## GeSe in P63/mmc
rev-vdW-DF2 results
remark: doubtful
relative energy vs. the Pnma polymorph: 71.86 meV per atom

## cubic KTaO3, started as R3c
DFT-LDA results
relative energy vs. the Pnma polymorph: -299.9 meV per atom

## cesium lead bromide (CsPbBr3) in I4/mcm, no. 140
r2SCAN meta-GGA results
remark: doubtful: it includes the strain energy of another functional's geometry
relative energy vs. the Pnma polymorph: 5.96 meV per atom

## NaSbO3 in P4/mbm, no. 127
BLYP results
remark: doubtful: it includes the strain energy of another functional's geometry
relative energy vs. the Pnma polymorph: 29.24 meV per atom

## calcium hydride (CaH2) in Fm-3m, no. 225
GGA-PBEsol results
relative energy vs. the Pnma polymorph: 46.23 meV per atom

## platinum silicide (PtSi) in Pm-3m, no. 221
r2SCAN meta-GGA results
remark: doubtful: it includes the strain energy of another functional's geometry
relative energy vs. the Pnma polymorph: 540.1 meV per atom

## NiSi in Fm-3m
DFT-LDA results
remark: doubtful: it includes the strain energy of another functional's geometry
relative energy vs. the Pnma polymorph: 561.6 meV per atom

## molybdenum oxide (MoO3) in Cmcm, no. 63
r2SCAN+rVV10 results
relative energy vs. the Pnma polymorph: 23.28 meV per atom

## TiO2(B) in C2/m
GFN1-xTB (tight binding) results
relative energy vs. the Pnma polymorph: -133.3 meV per atom

## mercury oxide (HgO) in Imm2, no. 44
r2SCAN meta-GGA results
remark: doubtful: it includes the strain energy of another functional's geometry
relative energy vs. the Pnma polymorph: 170.4 meV per atom

## beta-ZrSi
WC results
remark: doubtful: it includes the strain energy of another functional's geometry
relative energy vs. the Pnma polymorph: 0.16 meV per atom

## HAlO2 in Pmn21
PBEsol+D3(BJ) results
relative energy vs. the Pnma polymorph: 12.80 meV per atom

## BaCO3 in C2/m, no. 12
SCAN results
remark: doubtful: it includes the strain energy of another functional's geometry
relative energy vs. the Pnma polymorph: 33.63 meV per atom

## barium iodide (BaI2) in P-3m1, no. 164
PET-MAD-S 1.6+D3(BJ) (machine-learned potential) results
relative energy vs. the Pnma polymorph: 106.4 meV per atom

## iridium sulfide (IrS2) in P-3m1, no. 164
r2SCAN meta-GGA results
remark: doubtful: it includes the strain energy of another functional's geometry
relative energy vs. the Pnma polymorph: 149.4 meV per atom

## cubic BaCl2
PBE+D3(BJ) results
relative energy vs. the Pnma polymorph: 3.38 meV per atom

## NaMgF3 in Pm-3m
r2SCAN meta-GGA results
remark: doubtful: it includes the strain energy of another functional's geometry
relative energy vs. the Pnma polymorph: 46.33 meV per atom

## anatase-type ZrO2 in I41/amd, no. 141
SevenNet-0 (machine-learned potential) results
relative energy vs. the Pnma polymorph: -135.0 meV per atom

## GeF2 in Fm-3m
PET-MAD-S 1.6 (machine-learned potential) results
remark: doubtful: it includes the strain energy of another functional's geometry
relative energy vs. the Pnma polymorph: 248.5 meV per atom

## Mg2SiO4 in Pbam
PBE+D3 results
remark: doubtful: it includes the strain energy of another functional's geometry
relative energy vs. the Pnma polymorph: 148.9 meV per atom

## CrP in P63/mmc
MACE-MPA-0 (machine-learned potential) results
relative energy vs. the Pnma polymorph: 446.7 meV per atom

## GeS in Cmcm, no. 63
rev-vdW-DF2 results
relative energy vs. the Pnma polymorph: 39.99 meV per atom

## zinc blende SnS
r2SCAN meta-GGA results
remark: doubtful: it includes the strain energy of another functional's geometry
relative energy vs. the Pnma polymorph: 391.1 meV per atom

## niobium phosphide (NbP) in P63/mmc, no. 194, started as NiAs type
r2SCAN meta-GGA results
remark: doubtful: it includes the strain energy of another functional's geometry
relative energy vs. the Pnma polymorph: -73.46 meV per atom